First-principles data

YCdPb in F-43m; DFT-LDA; D(E) averaged from about 0.2 eV below to about 0.2 eV above E_F: 0.631 states/eV per atom; average band velocity magnitude at E_F: 5.280 10⁵ m/s; Hill shear modulus: 8.92 GPa; VRH Young's modulus: 25.45 GPa; second-order elastic constant C11: 69.02 GPa; second-order elastic constant C12: 52.39 GPa
ZrNbN₂ in P-6m2; DFT (PBEsol); V/N: 11 Å^3/atom
AgZn in Fd-3m, on the lattice of LiZn; DFT-LDA; theoretical energy band gap: 0.0 eV; vs experiment: unstrained AgZn (phase not stated): band gap = 0 eV (metallic, no gap)
Hf₂WCN₂ in P3m1; DFT (PBEsol); D(E) averaged from about 0.2 eV below to about 0.2 eV above E_F: 0.499 states/eV per atom; Hill shear modulus: 182.8 GPa; VRH Young's modulus: 453.6 GPa; second-order elastic constant C11: 543.0 GPa; second-order elastic constant C12: 174.0 GPa; second-order elastic constant C13: 108.2 GPa
B3 BeSe; DFT (PBEsol); bulk modulus: 80 GPa; vs experiment: bulk modulus = 92 GPa (zincblende)
SiC in P3m1; DFT (PBE); heat of formation: -0.3 eV per atom; vs experiment: SiC (3C, F-43m): formation enthalpy = -62.7 kJ/mol (298 K)
C15 LaAl₂; DFT (PBEsol); V/N: 22 Å^3/atom
layered LiRhO₂, +0.8% axial strain in the [11-20] direction; PET-OMat-S (machine-learned potential); lowest ω_opt(Γ) (< 0 if imaginary): 125.0 cm-1